Simulation summary

r²SCAN run on CaCu5-type SrCu5(11-20) slab finished: surface energy γ = 1.16 J/m2
r2SCAN+rVV10 run on monoclinic Ag5 Ba2 La1 Se6(20-3) slab (C2/m) (remark: may be polar) finished: surface energy γ = 0.65 J/m2
r2SCAN+rVV10 run on L11 NiCu(10-14) slab finished: surface energy γ = 2.49 J/m2
r²SCAN run on orthorhombic Ge3 La3 Ru1(011) slab (Cmcm) finished: surface energy γ = 0.96 J/m2
r2SCAN+rVV10 run on monoclinic Bi3 Se2 Te2(001) slab (C2/m) finished: surface energy γ = 0.29 J/m2
r²SCAN run on triclinic Bi16 O40 S7 Sn1(01-1) slab (P1) (remark: perhaps lowered by a distortion) finished: surface energy γ = 0.50 J/m2
r²SCAN run on tetragonal Ge3 Ta5(112) slab (I4/mcm) finished: surface energy γ = 2.11 J/m2
r²SCAN run on trigonal Ca1 Ga2 H2(01-13) slab (P-3m1) finished: surface energy γ = 0.81 J/m2